Simulation summary

PBEsol on r2SCAN+rVV10 geometries gives a w-Al0.67Sc0.33N(0001) capacitor (Al(111) electrodes, shorted, V = 0) (8 cation planes thick, ordered alloy with zigzag chains of the rarer cation, fcc Al strained to fit the film, abrupt single-domain model, with 1/3 H added for each outermost cation at its top interface, polarized toward the top interface) (remark: not checked against measurements; an electrode reconstructed; an electrode reconstructed in the reference capacitor; includes any change in the interface's reconstruction) an energy change from the stoichiometric interface (relative to H2 at 0 K, uncorrected) of 0.04 eV per H added.